- α-cristobalite SiO<sub>2</sub>(101) slab with single (Q3) silanols at a coverage of 4.9 nm⁻², adsorbed product of the step Ta-O-H* + HfCl4 → Ta-O-HfCl3* + HCl (earlier: TaCl5 binds at O-H and loses Cl as HCl, then H2O replaces the grafted group's Cl with OH, releasing HCl (four times)), adsorption density 0.61 nm⁻²: r2SCAN on r2SCAN+rVV10 geometries (remark: the product may have lower forms) adsorption-induced vacuum level shift ΔE<sub>vac</sub> (relative to the surface without adsorbate) 0.12 eV
- monoclinic ZrO2 (space group P21/c), Li on Zr's site, net spin 1 μB at charge -2 and 0 μB at charge -3: HSE06 + one-dimensional multiphonon theory (remark: one charge is never the lowest (negative U); the host also self-traps holes; from an extrapolated curve; near or past the s-wave limit, so it only shows fast capture; such values missed their lab check badly, and real capture can be far faster) direct NMP hole capture cross section, 300 K, charge state -3 2.9e-12 cm², direct NMP hole capture cross section, 150 K, charge state -3 6.2e-12 cm², direct NMP hole capture cross section, 450 K, charge state -3 1.7e-12 cm², hole capture coefficient C<sub>p</sub> at 300 K by direct multiphonon capture, initial charge state -3 1.8e-05 cm³/s, activation energy of the hole capture cross section near 300 K for charge state -3 -0.03 eV
- layer of adsorbed CH<sub>3</sub>C on Si-terminated C49 TiSi<sub>2</sub>(021) (lattice parameters a < c < b), surface cell area 1.36 nm²: optB88-vdW//rev-vdW-DF2 (remark: not checked against measurements; the surface itself rearranges) average formation energy per adsorbate at a coverage of 8.8 nm⁻², relative to gas-phase CH<sub>4</sub> and H<sub>2</sub> 2.25 eV, average formation energy per adsorbate at a coverage of 11.1 nm⁻², relative to gas-phase CH<sub>4</sub> and H<sub>2</sub> 2.60 eV
- amorphous InGaZnO_x (In/Ga/Zn molar ratio 5/1/6), In atom (bonded to 6 O at 2.12 to 2.26 Å), quenched sample no. 2, free of defects: LAK on r2SCAN geometries (remark: such values missed their lab check, which had only other elements; a learned potential made the glass) ¹¹⁵In NQCC (C_Q) -110 MHz
- [CaCl(H<sub>2</sub>O)<sub>6</sub>]+ (solvent: water), pentagonal bipyramid, spin multiplicity 1: ωB97M-V/SMD//B3LYP-D4 with no outer waters energy of the highest occupied molecular orbital -9.709 eV, lowest unoccupied MO energy (orbital may be spatially diffuse) 0.358 eV, implicit-solvent free energy of solvation -416.4 kJ/mol, total dipole moment (COM origin) 16.66 D
- reaction Pt(MeCp)(CH3)3* → Pt(MeCp)(CH2)(CH3)2* + H* on Si-terminated PtSi(011) (axes b < a < c): harmonic transition-state theory on r2SCAN+rVV10//rev-vdW-DF2 (remark: the same calculation in rev-vdW-DF2 missed its lab check on barriers) log₁₀ of the forward rate constant k<sub>f</sub> (s⁻¹) at 200 °C -2.5, log₁₀ of the forward rate constant k<sub>f</sub> (s⁻¹) at 300 °C 0.1, log₁₀ of the forward rate constant k<sub>f</sub> (s⁻¹) at 400 °C 1.9, log10(k<sub>rev</sub>/s⁻¹) at 300 °C, per site at unit coverages -18.4, reactive sticking coefficient at 300 °C (log10) -7.6
- AlN, Ag-for-Al substitution, ground-state configuration in each charge state: DD-r2SCAN (remark: not checked against measurements) transition level ε(2-/1-) measured from the VBM 2.96 eV, pressure derivative of the (-1/-2) level position above the valence-band maximum 11 meV/GPa, pressure derivative of the (-1/-2) level depth below the conduction-band minimum 33 meV/GPa
- amorphous InGaZnO4, Zn atom (bonded to 4 O; to 5 O without the defect; 2.13 Å from the defect) at an O vacancy holding one H (charge -1; as H on metal; the missing O was bonded to 1 Ga and 2 Zn; nearest metals Ga at 1.7 Å, Zn at 1.9 Å, Zn at 2.1 Å, Ga at 3.2 Å and Ga at 3.6 Å): DFT (r2SCAN) (remark: not checked against measurements; a learned potential made the glass; it may ionize in a larger cell; metals trap two of the electrons, and in HSE06 such forms are almost never as stable as charge +1; without the cell's charged background, about 0.2 eV higher per unit of positive charge; with the core hole its sign may differ) initial-state ΔBE(Zn 1s) vs. the Zn mean in the defect-free film -0.17 eV, initial-state ΔBE(Zn 1s) vs. the same atom without the defect 0.44 eV
- CoAl (space group Pm-3m), substrate-free layer, 3.99 nm thick, parallel to the (110) plane, 20-atomic-layer-thick film: r2SCAN on rescaled PBEsol geometries (remark: not checked against measurements) formation energy per atom relative to the parent bulk crystal at 0 K 0.085 eV/atom, excess energy per unit nominal surface area at 0 K 2.43 J/m^2
- gaseous S(NMe2): PBE0-D3(BJ) distance from the central S to the ligand N atom 1.632 Å, intrinsic atomic orbital (IAO) charge of the central S atom -0.05 e, Bader partial charge on the S centre 0.31 e
- periodic bulk crystal of In<sub>2</sub>O<sub>3</sub> (space group Ia-3), etch reaction 1/2 In2O3(s) + 3 CH3OH(g) → In(OCH3)3(g) + 1.5 H2O(g): RPBE//r2SCAN+rVV10 (remark: only r2SCAN+rVV10 has a lab check's verdict) overall reaction energy per removed atom 1.62 eV
- the reaction Ni(dmap)2(g) + 2 SiH3Cl(g) → NiSi2(s) + CH3N(CH3)CH2C(CH3)O(g) + CH3CHCH2(g) + CH3NCH2(g) + 2 H2(g) + 2 HCl(g) + H2O(g), dmap: 1-dimethylamino-2-propoxide: rev-vdW-DF2 (remark: this method missed its lab check, putting depositions too far uphill) reaction energy from total electronic energies 1.62 eV, reaction free energy ΔG(T = 200 °C, p<sub>i</sub> = 1 bar for each gas) -2.60 eV, reaction free energy ΔG(T = 300 °C, p<sub>i</sub> = 1 bar for each gas) -3.39 eV, reaction free energy ΔG(T = 400 °C, p<sub>i</sub> = 1 bar for each gas) -4.19 eV
- gaseous WF4⁺, doublet, cation of: tungsten tetrafluoride: ωB97X-D3(BJ) q<sub>Hirshfeld</sub>(W) 1.27 e, Hirshfeld partial charge on each fluorine atom -0.07 e, W Hirshfeld spin population 0.81, Hirshfeld atomic spin population of each F 0.05
- scission of SiHI* into SiI* and H* on the (011) face of IrSi terminated by Si (axes b < a < c): harmonic transition-state theory on optB88-vdW//rev-vdW-DF2 (remark: the same calculation in rev-vdW-DF2 missed its lab check on barriers; an adsorbate has partly split; the saddle has no imaginary mode on a rigid slab) log10(k<sub>rev</sub>/s⁻¹) at 300 °C, per site at unit coverages 10.0
- helium–ruthenium neutral-atom pair in isolation, lowest-lying state found, unrestricted orbitals: scalar-relativistic r2SCAN expectation value of S² at a separation of 0.7 Å 2.01, expectation value of S² at a separation of 0.8 Å 2.01, expectation value of S² at a separation of 0.9 Å 2.01, expectation value of S² at a separation of 1 Å 2.00, expectation value of S² at a separation of 1.1 Å 2.00, expectation value of S² at a separation of 1.2 Å 2.00
- H<sub>2</sub>* + Br* → HBr* + H* step on the Al-terminated (110) facet of Al<sub>3</sub>Ta: harmonic transition-state theory on rev-vdW-DF2 (remark: this method missed its lab check on barriers) log₁₀(k<sub>1</sub>/s⁻¹), forward step, per site with θ = 1 for each adsorbed reactant, T = 200 °C -5.8, log₁₀(k<sub>1</sub>/s⁻¹), forward step, per site with θ = 1 for each adsorbed reactant, T = 300 °C -3.1, log₁₀(k<sub>1</sub>/s⁻¹), forward step, per site with θ = 1 for each adsorbed reactant, T = 400 °C -1.1, log10(k<sub>rev</sub>/s⁻¹) at 300 °C, per site at unit coverages 12.3
- LaNiSb (space group P6<sub>3</sub>/mmc), structure optimized with r2SCAN: r2SCAN + Boltzmann transport with a constant mean free path (remark: not checked against measurements) transverse orbital magnetoresistance ratio averaged over three axes for field times mean free path of 100 T nm 1.4 %, transverse orbital magnetoresistance ratio averaged over three axes for field times mean free path of 1000 T nm 49 %, three-axis-averaged longitudinal orbital magnetoresistance at Bλ = 100 T·nm 0.056 %, three-axis-averaged longitudinal orbital magnetoresistance at Bλ = 1000 T·nm 0.98 %
- the gas-phase silylation Cu(acac)2 + SiH4 → Cu(SiH3)(acac) + Hacac, Hacac: acetylacetone (enol), acac: acetylacetonate: transition-state theory with Eckart tunneling on PW6B95-D3(BJ)//ωB97X-D3(BJ) (remark: not checked against measurements) log10 of the high-pressure-limit rate constant (cm³ molecule⁻¹ s⁻¹) at 100 °C -32.7, log10 of the high-pressure-limit rate constant (cm³ molecule⁻¹ s⁻¹) at 200 °C -28.4, log10 of the high-pressure-limit rate constant (cm³ molecule⁻¹ s⁻¹) at 300 °C -25.6, log10 of the high-pressure-limit rate constant (cm³ molecule⁻¹ s⁻¹) at 400 °C -23.6
- 4H-SiC, Cr-for-C substitution, polytype 4H, k site, charge state +1, 3 unpaired e⁻, off-site Cr_i-V_C-like configuration, carrier scattering excluded, N<sub>def</sub> = 1E20/cm³: HSE06 (partly with r2SCAN force constants) + T-matrix and Boltzmann transport (remark: the same calculation in r2SCAN missed its lab check on dopants that give free carriers; the defect's scattering is probably a little low; leaves out scattering by the defect's spin or reorientation; from a small supercell, whose images affect the defect strongly) phonon thermal conductivity normal to the c-axis at 300 K 162 W/m-K, phonon thermal conductivity parallel to the c-axis at T = 300 K 152 W/m-K
- (110) surface of tungsten carrying 3.5 F per nm² on the terrace, etch step *WOF2 + *F → WOF3(g) (the W is an adatom, and takes F from the terrace), 1.13 nm² surface cell: r2SCAN+rVV10 (remark: not checked against measurements) reaction energy excluding product desorption 0.02 eV, energy of reaction forming the adsorbed product, lowest-energy structure found -0.09 eV
- N on O's site in amorphous In-Ga-Zn oxide (In:Ga:Zn = 3:1:1), charge +1, as N bonded to an O, with O bonded to In at 2.21 Å, In at 2.22 Å, In at 2.36 Å, and N bonded to Zn at 2.06 Å, In at 2.09 Å, In at 2.14 Å: DFT (r2SCAN) (remark: a learned potential made the glass) interatomic distance of the O–N bond 1.573 Å, harmonic frequency of the defect's highest localized mode with the host clamped 724 1/cm, net Bader charge of that oxygen atom -0.92 e, net Bader charge of that nitrogen atom -0.90 e
- the gas-phase reaction Al(CH3CH(CH3)O)(CH3)2 + Si(OH)(CH3)(OSiH3)2 → Al(OSi(CH3)(OSiH3)2)(CH3CH(CH3)O)(CH3) + CH4, second reactant: a molecular model of a silanol beside a methyl; surface modeled: a low-k organosilicate: PBE0-D3(BJ)//ωB97X-D3(BJ) (remark: not checked against measurements; the new group bends back onto the metal, which a surface may not allow) Δ<sub>r</sub>H(298 K) -177.3 kJ/mol
- ZrCd (space group P4/nmm), r2SCAN structure: r2SCAN + Boltzmann transport with a constant mean free path (remark: this method missed its lab check; a component's sign depends on the scattering that is assumed) 295 K ordinary Hall coeff. (low field, B along a, − for electrons, + for holes) 4.01 ×10⁻¹⁰ m³/C, low-field ordinary Hall coefficient R<sub>H</sub> at 295 K for B ∥ c -0.188 ×10⁻¹⁰ m³/C, low-field ordinary Hall constant at 295 K, averaged over field directions (positive if hole-like) 2.61 ×10⁻¹⁰ m³/C
- amorphous Al<sub>2</sub>O<sub>3</sub> with 7.2 OH/nm², H2O adsorbed on a full inhibitor layer of butylphosphonic acid (bound by BuPO3H2 + OH* → PC4H10O3* + H2O; 5.4 per nm²), 1.11 nm² supercell: r2SCAN+rVV10 (remark: one patch of a glass that a learned potential made; the reference surface relaxed to a lower form; the slab has a lower form) shortest distance from the molecule's H to the surface's O 1.79 Å, Bader charge of the adsorbate -0.01 e
- the reaction Hf(NH2)Cl* → Hf(NH)Cl* + H* on Hf/N-terminated HfN(100): harmonic transition-state theory on RPBE//rev-vdW-DF2 (remark: the program warned about an electronic state; the barrier may be too low, as DFT didn't follow the whole path) log₁₀ of the forward rate constant k<sub>f</sub> (s⁻¹) at 200 °C 5.5, log₁₀ of the forward rate constant k<sub>f</sub> (s⁻¹) at 300 °C 6.8, log₁₀ of the forward rate constant k<sub>f</sub> (s⁻¹) at 400 °C 7.7, log10(k<sub>rev</sub>/s⁻¹) at 300 °C, per site at unit coverages 1.5
- TiAl3 (space group I4/mmm), Mn on Ti's site: RPBE on r2SCAN geometries local magnetic moment on Mn 2.50 μ_B
- NH<sub>2</sub>/NH-terminated β-Si<sub>3</sub>N<sub>4</sub>(0001) (6.0 NH<sub>2</sub> nm⁻², 6.0 NH nm⁻²), band of the Si-N stretch of NH2 bonded to Hf and Si (mixed with the motion of the slab's own bonds; 4 modes per cell) at the reacting site before the step N-HfCl3* + NH3 → N-HfCl2(NH2)* + HCl (earlier: HfCl4 binds at N-H and loses Cl as HCl), cell area 1.5 nm²: DFT-PBEsol (remark: such values missed their lab check in r2SCAN+rVV10) intensity-weighted ⟨ν̃_harm⟩ 785 1/cm
- gaseous P(CF3), name: (trifluoromethyl)phosphorus: ωB97M-V//ωB97X-D3(BJ) P 3p character of the vertically ionized orbital 93 %, F 2p character of the vertically ionized orbital 4 %, rms radius of the hole orbital for vertical ionization 1.4 Å
- B-substituted wurtzite Al<sub>0.67</sub>Sc<sub>0.33</sub>N (2.08% cation-site substitution), stress-free, single Al<sub>31</sub>Sc<sub>16</sub>BN<sub>48</sub> special quasirandom structure, lowest-barrier path found without constraints for polarization reversal in 48 formula units: DFT (r2SCAN) (remark: not checked against measurements) ferroelectric switching barrier 53.4 meV per formula unit
- [MnO<sub>4</sub>]²⁻ anion in water, tetrahedral, doublet: ωB97M-V/SMD//B3LYP-D4 with no outer waters energy of the highest occupied molecular orbital -8.507 eV, lowest unoccupied MO energy (orbital may be spatially diffuse) -0.791 eV, implicit-solvent free energy of solvation -965.7 kJ/mol, total dipole moment (COM origin) 0.00 D
- loss of one H atom from adsorbed CH<sub>3</sub>NHC to the Ni(111) surface, leaving CH<sub>2</sub>NHC* and H*: RPBE//rev-vdW-DF2 (remark: not checked against measurements) reaction energy relative to isolated adsorbed species, without coadsorbate interactions 1.04 eV
- [Fe(NCS)(H<sub>2</sub>O)<sub>5</sub>]2+ cation in aqueous media, octahedral, sextet, ligand bound by 1 N; ligand, in any protonation state: thiocyanate: B3LYP-D4/C-PCM with no outer waters Fe–ligand bond length (N donor) 1.898 Å, r<sub>min</sub>(Fe–O<sub>water</sub>) 2.076 Å, maximum Fe–O(water) bond length 2.126 Å